Formula; Space group; Case; Functional; Remark; Result
C1 Si3; R3m; under uniaxial strain of -3% in the [0001] direction; LDA (VWN); -; "DOS within ~0.2 eV of EF 0.197 states/eV per atom; average electron speed at the Fermi level 6.951 10⁵ m/s"
Al2 As1 Ga1 P2; P3m1; -; GFN1-xTB (tight binding); -; mean atomic volume 21.9 A^3/atom
BaY2Ni2O7; I4/mmm; -; PBE+U; -; mean atomic volume 12.3 A^3/atom
As4 I4 P2 Pb3; P3m1; -; PET-OMAD-S (machine-learned potential); without LO-TO splitting; ω_max(Γ) 404 cm^-1